r2SCAN run on NiAl (space group Pm-3m), Br trapped at a vacancy of Al, Br next to 8 Ni and 6 Al (remark: not checked against measurements; the small cell strains the interstitial, raising its energy; the lone vacancy reconstructs, with one Ni atom moved from its own site to a site of Al) finished: binding energy of interstitial Br to the vacancy (positive if they attract, without zero-point energy) = 5.56 eV, binding energy of interstitial Br to the vacancy (positive if they attract, with zero-point energy) = 5.59 eV
PBEsol on rescaled r2SCAN geometries run on cubic Ir (space group Fm-3m, no. 225), Br–vacancy complex, Br adjacent to 12 Ir (remark: not checked against measurements; the small cell strains the interstitial, raising its energy) finished: binding energy of interstitial Br to the vacancy (positive if they attract, without zero-point energy) = 8.52 eV, binding energy of interstitial Br to the vacancy (positive if they attract, with zero-point energy from r2SCAN) = 8.57 eV